First-principles data

| Formula | Space group | Case | Theory | Maximum n-type thermoelectric figure of merit at 600 K (κ_L scaled from 300 K) |
|---|---|---|---|---|
| ZnCu₂SiTeSe₃ | P1 | temperature: 300 | derived from AMSET without the carriers' screening of phonons (r²SCAN's bands fitted to HSE06's, with spin-orbit coupling), and from the phonons' Boltzmann equation (r²SCAN+rVV10) | 0.246 |
| RuAsTe | P2₁/c | - | derived from AMSET without the carriers' screening of phonons (r²SCAN's bands fitted to HSE06's, with spin-orbit coupling), and from the phonons' Boltzmann equation (r²SCAN+rVV10) | 0.154 |
| BaSe₂S | P4̄2₁m | - | derived from AMSET without the carriers' screening of phonons (r²SCAN's bands fitted to HSE06's, with spin-orbit coupling), and from the phonons' Boltzmann equation (r²SCAN+rVV10) | 0.296 |
| Cd₃SeS₂ | Fdd2 | - | derived from AMSET without the carriers' screening of phonons (r²SCAN's bands fitted to HSE06's, with spin-orbit coupling), and from the phonons' Boltzmann equation (r²SCAN+rVV10) | 0.119 |